Crystal  Space group  System  Theory  Remark  Largest atomic magnetic moment in the local density approximation [Bohr magnetons]
Fe6 Ga6 Nd1  #71  compare: mixture  LDA  4f moments left out  1.72